Simulation summary

When orthorhombic ordered Sr$_{2}$Mg$_{0.5}$Zn$_{0.5}$N$_{2}$(100) surface [Cmmm, no. 65] (5.4 Å film) is calculated with PET-MAD-S 1.6+D3(BJ) (machine-learned potential), the surface formation energy is 0.7 J/m².